Sc3Fe2RuSi3 [Amm2, no. 38] was studied in OFR2 (remark: doubtful: it includes the strain energy of another functional's geometry), where its energy of mixing ΔE_mix (reference states: ScRuSi and ScFeSi, both in space group P-62m) equals 0.202 meV/atom.